With an independent-particle absorption spectrum (r²SCAN, shifted to HSE06's gap), we obtain for VBO4 (I41/amd, tetragonal) an IPA optical dielectric constant of 8.02, an independent-particle birefringence Δn in the long-wavelength limit of 0.083, a long-wavelength refractive index (IPA) of 2.83, a Δn at 589 nm (for hν < direct Eg) of 0.010, a real part of the refractive index at 589 nm (provided the direct gap exceeds the photon energy) of 3.16 and a variation of the optical absorption onset with polarisation of 0.06 eV.